r2SCAN meta-GGA gives a neutral Si-on-Zr antisite (13-fold site) in Zr3Pt4Si4 in Immm (33-atom cell) an average outward displacement of the defect's nearest neighbors of -0.020 angstrom and a greatest distance moved by any host atom of 0.146 angstrom.